When Co3NiRh4 (I4/mmm) is calculated with r²SCAN, the absorption of a small sphere in water (400 to 700 nm) is 10 μm²/μm³ and the absorption of a small sphere in water (700 to 1350 nm) is 3.2 μm²/μm³.
When ordered Mg3In0.25Ga0.75 (P4/mmm) is calculated with r²SCAN, the electrons per atom (filled shells, Ga 4p) is 3.5 and the band centre from the Fermi level (filled shells, Ga 4p) is -2.43 eV.
We ran r²SCAN on Na5MoO4N (Cmcm) and found that its field gradient Vzz (Mo) is 9.81 ×10²¹ V/m², its field gradient's asymmetry (Mo) is 0.23, its quadrupole coupling size (Mo) is 5.22 MHz, its highest NQR line (Mo) is 1.55 MHz, its field gradient Vzz (O) is 4.04 ×10²¹ V/m² and its field gradient's asymmetry (O) is 0.27.
When InF2 (C2/c) is calculated with r2SCAN + spin-orbit coupling, the r2SCAN gap with the coupling is 1.37 eV.
We ran r²SCAN on Zn4B6O12S (I-43m) and found that its electron density of states mass is 0.51 m_e, its effective density of conduction states at 300 K is 9.1e+18 per cm³, its distance to the next conduction band is 1.95 eV, its hole mass is 5.9 m_e, its hole density of states mass is 19 m_e and its effective density of valence states at 300 K is 2.1e+21 per cm³.
We ran r2SCAN+rVV10 on Rb4CePm3S8 (R-3m) and found that its mean Bader basin volume (Rb) is 27.8 Å³, its mean Bader basin volume (Ce) is 20.5 Å³, its mean Bader basin volume (Pm) is 18.7 Å³ and its mean Bader basin volume (S) is 34.2 Å³.
When InVSbF6 (P3) is calculated with r2SCAN+U+rVV10, the bulk over shear modulus is 2.02, the longitudinal sound speed is 2.82 km/s, the transverse sound speed is 1.54 km/s, the mean sound speed is 1.71 km/s, the Debye temperature is 202 K and the minimum lattice thermal conductivity is 0.51 W/(m K).
When YPd2Sn (P63/mmc) is calculated with r²SCAN, the energy of formation is -0.91 eV/atom.
When ZrMn2SiC (Cmcm) is calculated with r²SCAN (remark: metallic, and in good metals electrons carry most of the heat), the bulk over shear modulus is 1.85, the longitudinal sound speed is 6.69 km/s, the transverse sound speed is 3.75 km/s, the mean sound speed is 4.17 km/s, the Debye temperature is 531 K and the minimum lattice thermal conductivity is 1.4 W/(m K).
When CaNi5As2 (Immm) is calculated with r²SCAN, the mean Bader charge (Ca) is 1.38 e, the mean Bader charge (Ni) is -0.07 e and the mean Bader charge (As) is -0.52 e.
We ran r²SCAN on KAcHfO4 (I4mm) and found that its mean electron mass is 0.63 m_e.
When Cs2LiAmI6 (Fm-3m) is calculated with r2SCAN+rVV10, the mean Bader basin volume (Cs) is 43.1 Å³, the mean Bader basin volume (Li) is 4.1 Å³, the mean Bader basin volume (Am) is 21.7 Å³ and the mean Bader basin volume (I) is 52.5 Å³.